## CO adsorbed on hydroxylated monoclinic ZrO2(-111), with 4.5 bridging OH per nm², coverage 0.75 per nm², intact
r2SCAN+rVV10 results
remark: not checked against measurements
adsorption energy, defined as E(adsorbate/surface) − E(surface) − E(free adsorbate): -0.51 eV

## WCl4 adsorbed on (112)-oriented, Si-terminated tetragonal WSi2 after predeposition of 14.5 Si atoms per nm², surface cell area 1.24 nm²
r2SCAN+rVV10//rev-vdW-DF2 results
remark: the same calculation in rev-vdW-DF2 missed its lab check on clean surfaces; the surface itself rearranges; an adsorbed state may be short-lived; the search may have missed a lower arrangement of the layer
energy of adsorption (negative = exothermic): -3.02 eV

## Si(100)-(2×1) with one Cl on each dimer atom, with adsorbed AlMe2Cl, molecularly adsorbed at 0.85 per nm²
RPA+rSE@PBEsol//r2SCAN+rVV10 results
remark: not checked against measurements; counts from the monomer, though the vapour can be largely dimers; at best metastable, as a reacted form is lower in r2SCAN+rVV10
adsorption energy, defined as E(adsorbate/surface) − E(surface) − E(free adsorbate): -0.40 eV

## 1,3-dimethylimidazol-2-ylidene adsorbed on bare W(110), coverage 0.88 per nm², intact
r2SCAN+rVV10 results
remark: this method missed its lab check
adsorption energy, defined as E(adsorbate/surface) − E(surface) − E(free adsorbate): -4.10 eV